Computed values

## zinc-blende gallium(III) arsenide, H(i)–Si(Ga) center, charge +1, spin 1/2, about C3v symmetry, nucleus: As with 4 Ga at 2.43 to 2.46 Å, 3.66 Å from the atom with the most spin, mean of 3 alike
PBEsol on HSE06 geometries results
remark: this charge is never the stable one
quadrupole coupling constant e²qQ/h of ⁷⁵As: -5.88 MHz
spin-up minus spin-down electron count in the atom's Voronoi cell: 0.024 electrons